Simulation summary

We ran rev-vdW-DF2 on Zr2PdZn [Fm-3m] and found that its near-Fermi-level density of states (DOS, window half-width ≈ 0.2 eV) is 1.390 states/eV per atom and its ⟨v_F⟩ is 2.748 10⁵ m/s. We ran AM05 on TiMoN2 [P63/mmc] and found that its near-Fermi-level density of states (DOS, window half-width ≈ 0.2 eV) is 0.429 states/eV per atom. We ran OFR2 on Sc2Pt2Al [Immm] and found that its V/N is 18.0 Å³/atom. When Rb2Hg3Ti2S8 [P-1] (with the lattice vectors of Rb2Hg3Sn2S8) is calculated with DSH, the calculated lowest direct band-gap energy E_dir is 3.838 eV. We ran RS-DDH on gold(III) chloride [P2_1/c] and found that its calculated lowest direct band-gap energy E_dir is 2.697 eV. We ran LDA on SnTaMoS6 [P3m1] (at 3 GPa) and found that its near-Fermi-level density of states (DOS, window half-width ≈ 0.2 eV) is 0.331 states/eV per atom. When Ag3In2Sn2 [I4mm] (biaxial ε_∥ = +1%, (001) plane) is calculated with PET-OMat-S (machine-learned potential), the V/N is 23.2 Å³/atom. When MoCu8 [I4/mmm] is calculated with GFN1-xTB (tight binding), the lowest ω_opt(Γ) (< 0 if imaginary) is -37.86 cm⁻¹. We ran r2SCAN on BaZnPbGa2 [Imm2] and found that its volumetric mass density is 7.266 g/cm3, its mean distance to the closest neighbouring atom is 2.847 Å, its lattice parameter along the a axis is 4.746 Å, its cell parameter along the b axis is 4.769 Å, its length of lattice vector c is 11.09 Å and its avg. NN distance at the Pb site (4 neighbors) is 2.817 Å. When KCdInCl6 [P312] (on the lattice of RbCdInCl6) is calculated with r2SCAN, the isotropic shear modulus μ (Hill approximation) is 6.16 GPa, the aggregate Young's modulus Y (VRH) is 15.85 GPa, the elastic stiffness constant C11 is 32.50 GPa, the elastic stiffness constant C12 is 15.26 GPa and the elastic stiffness constant C13 is 6.71 GPa. We ran HISS+SOC on C5H8Te3 [C2/c] and found that its calculated lowest direct band-gap energy E_dir is 1.731 eV. We ran N12 on KSbF6 [R-3] and found that its lowest ω_opt(Γ) (< 0 if imaginary) is 38.17 cm⁻¹, its relative permittivity ε_r (electronic contribution, averaged over directions) is 1.917, its orientationally averaged refractive index in the long-wavelength limit is 1.384 and its linear birefringence (e-ray index minus o-ray index) is 0.010.